a free-standing (001) film of 10 cation layers cut from rutile (P42/mnm) TiO2, 2×2 cell, with 4 H2O taken up on each face per 84 Å² cell by one-shot HSE06 on r2SCAN+rVV10 orbitals and geometries (remark: not checked against measurements; these methods wrongly put other TiO2 phases below rutile) -> energy relative to the bulk rutile (P42/mnm) phase and free H2O at 0 K 85.6 meV per cation